According to HSEsol, a WRh₃(001) slab in Pmmn (4.7 Å film) (remark: doubtful: it includes the strain energy of another functional's geometry) has a surface energy per unit area of 2.89 J/m^2.

According to r²SCAN, a neutral Ba monovacancy (14-fold site) in Ba₃Mg₄Au₄ in Immm (33-atom cell, from the pure elements) has an energy of formation of 2.75 eV.

At the GGA-PBEsol level, a neutral Pd monovacancy (site 2 of 5) in VCrPd₁₄ in P4/mmm (32-atom cell) (remark: doubtful) shows a near-Fermi-level density of states (DOS, window half-width ≈ 0.4 eV) of 1.257 states/eV per atom, a spin polarization near the Fermi level of 5.72 %, a total spin magnetic moment of the cell of 3.281 Bohr magnetons and a maximum local spin moment of 2.600 Bohr magnetons.

At the GGA-PBEsol level, a SrAu₂SnSe₄(010) slab in I222 (19.7 Å film) shows a calculated E_gap of 0.63 eV.